Computed values

| formula | space group | system | theory | CBM effective mass [mₑ] |
|---|---|---|---|---|
| RbZnCl3 | P63/mmc, hexagonal | - | DFT-PBEsol | 0.38 |
| Mg2CdZn3O6 | C2, monoclinic | - | PBE+D4 | 0.20 |
| Pb2ZrHfO6 | I4/m | - | optB88-vdW | 0.31 |
| BaSrCd4P4 | C2/m, monoclinic | - | DFT-PBEsol | 0.09 |
| Zn5SSe3Te | Imm2, orthorhombic | - | DFT-PBE | 0.12 |
| ZrAsBr | P3m1, trigonal | two-dimensional structure, 3 layers | DFT (LDA) | 1.24 |
| InGaSeTe | Cm, monoclinic | - | PBE+D3(BJ) | 0.10 |
| BaZrO3 | I4/mcm | - | DFT-r2SCAN | 0.52 |
| Ga2TeSe | Cm, monoclinic | two-dimensional structure, 2 layers | PBE+D3(BJ) | 0.26 |
| In2GaSe3 | Cm, monoclinic | two-dimensional structure, 2 layers | PBE+D3(BJ) | 0.15 |
| K3NaTe2 | P-4m2, tetragonal | - | SCAN | 0.29 |
| Cs3RbCl4 | Im-3m, cubic | - | DFT-r2SCAN | 0.41 |